Computed values

- In2AgAu3Sn3 (P3m1), +2.25% shear strain between [11-20] and [0001]: SevenNet-0 (machine-learned potential) strain energy per atom 0.181 meV atom⁻¹, shearing stress 0.107 GPa
- As1 I1 Te1 (P2_1/m), ε_biax = +2.4% in the (100) plane, all other strains zero: PET-OMat-S+D3(BJ) (machine-learned potential) strain energy per atom 6.907 meV atom⁻¹, average in-plane stress (σxx + σyy)/2 (tensile > 0) 1.337 GPa